Simulation summary

Tl2VBr4F2 (space group I4/mmm) was studied in constrained RPA (on r2SCAN's bands without spin), where its ratio of the cost of moving an electron between two ions to its orbitals' spread by hopping equals 6.13, its ratio U/W of the frontier d bands by constrained RPA equals 4.53 and its repulsion U in the frontier d bands by constrained RPA equals 2.6 eV. Within constrained RPA (on PBEsol's bands without spin), perovskite copper selenite (space group Pnma) is found to have a ratio of the cost of moving an electron between two ions to its orbitals' spread by hopping of 3.15, a ratio U/W of the frontier d bands by constrained RPA of 2.14 and a repulsion U in the frontier d bands by constrained RPA of 1.6 eV. orthorhombic copper germanate was studied in constrained RPA (on PBEsol's bands without spin), where its ratio of the cost of moving an electron between two ions to its orbitals' spread by hopping equals 2.46, its ratio U/W of the frontier d bands by constrained RPA equals 2.71 and its repulsion U in the frontier d bands by constrained RPA equals 3.1 eV. Within constrained RPA (on PBEsol's bands without spin), potassium tetrafluorocuprate(II) (space group Cmce) is found to have a ratio of the cost of moving an electron between two ions to its orbitals' spread by hopping of 6.16, a ratio U/W of the frontier d bands by constrained RPA of 5.76 and a repulsion U in the frontier d bands by constrained RPA of 2.8 eV. beta-potassium tetrafluoroargentate(II) was studied in constrained RPA (on r2SCAN's bands without spin), where its ratio of the cost of moving an electron between two ions to its orbitals' spread by hopping equals 50.43, its ratio U/W of the frontier d bands by constrained RPA equals 39.90 and its repulsion U in the frontier d bands by constrained RPA equals 5.1 eV.